Computed values

We ran HSE06 on r2SCAN+rVV10 geometries on monolayer GaSe-type InS on a polar monolayer of α-In2Se3-type In2S3 (1×1 on 1×1 cells, the polar layer strained to fit, the polar layer's dipole towards GaSe-type InS, which lies on its fourfold side) (remark: not checked against measurements) and found that its valence band edge relative to the vacuum level above the top surface (at 0.25 of the distance from Γ to M) is -6.043 eV, its share of the VBM partial charge density in layer 1 from the bottom is 100 %, its share of the VBM partial charge density in layer 2 from the bottom is 0.00 %, its energy of the conduction band bottom at the zone centre with the top-side vacuum level set to zero is -4.315 eV, its contribution of layer 1 from the bottom to the conduction band minimum is 29 % and its contribution of layer 2 from the bottom to the conduction band minimum is 71 %.